Simulation summary

Crystal & System & Theory & Remark & Mean bond distance of the stretching bonds [Å] \\
\hline
Q³ α-cristobalite SiO2(101) surface (4.9 SiOH nm⁻²) & band of the C-C stretch of CH3 bonded to C (mixed with the rock of CH3 bonded to C; antisymmetric N-C stretch of CH2 bonded to C and N; the 3rd highest in wavenumber of 3 such; one mode per cell) at the reacting site after the step O-H* + SiMe3(NEt2) → O-SiMe2(NEt2)* + CH4, 1.6 nm² surface cell & rev-vdW-DF2 & the product may have lower forms & 1.527 \\